Calculated properties

[r2SCAN meta-GGA] Co5Zn4 [I4/mmm]: μ0M = 0.86 T, spin polarization of the density of states at the Fermi level = -46 %
[r²SCAN+rVV10] Ba6PtN [P-31m]: μ0M = 0.039 T, spin polarization of the density of states at the Fermi level = -3 %
[r2SCAN meta-GGA] EuMgCdP2 [P3m1]: μ0M = 0.72 T, spin polarization of the density of states at the Fermi level = 100 %
[r²SCAN+rVV10] K2SrNpCl8 [P2/m]: μ0M = 0.10 T